Calculated properties

[r2SCAN] PtGeTe (P213): formation energy = -0.48 eV/atom
[r2SCAN] Ruddlesden-Popper Ba2SnO4 (I4/mmm), (001) surface: ionization energy = 3.84 eV